Computed values

We ran HSE06 on an N dangling bond (backed by two Si) near the interface of SiO2 on Si3N4 (model 2) (at a depth of 5.1 Å in amorphous Si₃N₄ from interface 1) (remark: one site in one model; the glass itself may hold the carrier; this method missed its lab check) and found that its transition level above valence band of amorphous Si3N4 (+1/0) is 0.29 eV, its transition level below conduction band of amorphous Si3N4 (+1/0) is 4.16 eV, its transition level above valence band of amorphous SiO2 (+1/0) is 3.05 eV and its transition level below conduction band of amorphous SiO2 (+1/0) is 4.43 eV.